Computed values

| formula | symmetry | system | functional | CBM effective mass [m₀] |
|---|---|---|---|---|
| Rb2AgP | Cmcm | - | MS-PBEl | 0.42 |
| Pb3MoO6 | No. 12 | -3% (001) biaxial strain, out-of-plane dimension fixed | r2SCAN meta-GGA | 0.65 |
| C5FeO5 | No. 15 | P = 0.5 GPa | mBEEF | 3.61 |
| YTlSeTe | No. 187 | - | BEEF-vdW | 0.44 |